Calculated properties

crystal	symmetry	system	method	remark	result
reaction W((CH3)3CN)(N(CH3)2)* → W(N(CH3)2)* + (CH3)3CN* on Si-terminated tetragonal WSi2(112)	-	-	r2SCAN+rVV10//rev-vdW-DF2	this method puts whole depositions too far uphill	reaction energy with each species adsorbed separately 0.26 eV
bare RuAl(110)	-	Cl atom (in Cl2Si; bonded to Si; one of 2 alike) of reacted SiHCl3 (split into Cl2Si (on Ru), H (on Ru) and Cl (on Al and Ru)), coverage 1.00 per nm²	r2SCAN ΔSCF on r2SCAN+rVV10 geometries	its lab check passed, but had no case like this; other products may be lower	Cl 2p3/2 core-level binding energy (CLBE, Fermi-level reference, aligned to one measured peak) 198.57 eV
shorted capacitor of monoclinic (P21/c) ZrO2 (001) between Si-ended CoSi2(001) electrodes	-	8 cation planes thick, clamped to the polar phase's lattice, twofold axis a along the polar phase's long axis, fluorite-type CoSi2 strained to fit the film, abrupt single-domain model	r2SCAN+rVV10	not checked against measurements	energy difference ΔE with respect to the equivalent polar-film capacitor -12 meV per formula unit; part of the energy relative to the polar capacitor that comes from the two interfaces and the field 0.17 J/m²
H at an interstitial site in amorphous Ga-Zn oxide (Ga:Zn = 1:5 at. ratio)	-	simulation cell of 150 atoms, sample ID 2, Fermi level at the conduction band bottom, energies vs. ½H<sub>2</sub>	r²SCAN	a learned potential made the glass; not checked against measurements	defect formation energy at the lowest-energy site, q = +1 -1.08 eV; defect formation energy at the lowest-energy site (q = -1, only the hydride counted for q = -1) 0.06 eV
gaseous [ZnMe(NEt2)]2	-	-	PBE0-D3(BJ)	-	Zn-C bond length (central atom to ligand) 1.950 Å; shortest center-to-ligand Zn-N distance 2.040 Å; longest Zn–N distance from central atom to ligand 2.044 Å; intrinsic atomic orbital partial charge on the central zinc 1.28 e; QTAIM atomic charge q(Zn) at the central atom 0.98 e; separation of the two central atoms 2.854 Å
dissociative attachment of a free electron to InCl<sub>2</sub>(NH<sub>2</sub>) (gas phase, products InCl(NH<sub>2</sub>)⁻ and Cl)	-	-	ωB97M-V//ωB97X-D3(BJ)	not checked against measurements	thermochemical threshold at 0 K 1.31 eV
rutile SnO<sub>2</sub>	-	Pd<sub>Sn</sub> defect	HSE	-	maximum stable charge state, q<sub>max</sub> 1 e
SiC	P63mc	Sb on Si's site at the double Shockley stacking fault (6,2) on (0001), 4H polytype, Zhdanov numbers counted towards the Si face, charge +1	PBEsol on rescaled r2SCAN geometries (VASP)	not checked against measurements; uncertain by about 0.01 eV from the potential step across the fault	segregation energy (on the site nearest the fault plane, negative if bound, from the bulk's hexagonal site, from the side of the polar fault on which the guest's energy is lower) 0.115 eV; segregation energy (on the lowest site near the fault, negative if bound, from the bulk's hexagonal site, from the side of the polar fault on which the guest's energy is lower) 0.050 eV
polar orthorhombic (Pca21) HfO2 with La on 6.25% of the cation sites, compensating vacancies on 1.56% of the O sites and uncompensated vacancies on 1.56% of the O sites	-	stress-free, one quasi-random Hf30La2O62 cell, single domain, axis 1 the long one and 3 along the polarization as counted from fluorite	HSE	not checked against measurements	elastic constant C<sub>44</sub> 93 GPa; elastic constant C<sub>55</sub> 77 GPa; elastic constant C<sub>66</sub> 114 GPa
α-cristobalite SiO2(101) with 4.9 single silanols per nm²	-	band of the bend of OH bonded to Si (mixed with the Si-O stretch of OH bonded to Si; 3 modes per cell) at the reacting site after the step O-H* + HfCl4 → O-HfCl3* + HCl, 1.6 nm² cell	r2SCAN+rVV10	such values missed their lab check in r2SCAN+rVV10; the product may have lower forms; less sure, as it couples to atoms that were held	intensity-weighted average harmonic wavenumber 877 cm^-1; harmonic wavenumber ν̃ of the deuterated analogue (D instead of H) 724 cm^-1
Sn<sub>3</sub>GaZr<sub>5</sub>	P6<sub>3</sub>/mcm, No. 193	after r2SCAN structural relaxation	LAK	-	G/A (ballistic) across (0001) 0.473 ×10¹⁵ S/m²; G/A (ballistic) across (10-10) 0.247 ×10¹⁵ S/m²; G/A (ballistic) across (11-20) 0.250 ×10¹⁵ S/m²; G/A (ballistic) across (10-11) 0.415 ×10¹⁵ S/m²
Al2Ca	Fd-3m	interstitial Ca	RPBE	the same calculation in r2SCAN missed its lab check on diffusion in compounds; its lowest form is Ca on Al's site plus Al interstitial; a lower path may exist	migration barrier E<sub>m</sub> 1.09 eV; activation enthalpy of diffusion, ΔH<sub>f</sub> + ΔH<sub>m</sub>, at stoichiometry and 300 °C 4.93 eV; diffusion barrier with the lowest metastable state along the pathway as the energy zero 0.06 eV
pristine Ru(0001)	-	reaction Ru(dmbd)(CO)3 → C9H9O3Ru* + H* (by C-H scission; Ru(dmbd)(CO)3 = tricarbonyl(2,3-dimethylbutadiene)ruthenium) at a full inhibitor layer of aniline (bound by aniline → C6H6N* + ½ H2; 1.9 per nm²), 1.57 nm² surface unit cell	r2SCAN+rVV10	an unconfirmed saddle; other bonds change too	q<sub>Bader</sub> of the reacting Ru atom at the transition state 0.14 e; q<sub>Bader</sub> of the reacting C atom at the transition state -0.44 e; q<sub>Bader</sub> of the reacting H atom at the transition state -0.03 e
adsorbed cyclic C(CH<sub>2</sub>CH<sub>3</sub>)CH<sub>2</sub>CH<sub>2</sub>CHCH on the IrAl(110) surface exposing both Al and Ir	-	-	RPBE//rev-vdW-DF2	the same calculation in rev-vdW-DF2 missed its lab check	formation energy (reference species: CH<sub>4</sub>(g), H<sub>2</sub>(g)) 7.46 eV
Ca/Hf co-substituted wurtzite AlN with cation-site fractions of 8.33% Ca and 8.33% Hf	-	cell relaxed to zero stress, single Al<sub>40</sub>Ca<sub>4</sub>Hf<sub>4</sub>N<sub>48</sub> SQS, lowest-energy polarization inversion path found with no imposed uniformity, 48 f.u.	r2SCAN+rVV10	-	transition-state cell volume normalised by the number of cation sites 22.74 Å^3; c/a at the transition state 1.574; theoretical bandgap energy (at the transition state) 3.1 eV
a 4-atom Ag cluster on W(110)	-	unreacted with the surface	r2SCAN+rVV10	this method missed its lab check	energy of the heaped or upright form less the flat-lying form 1.00 eV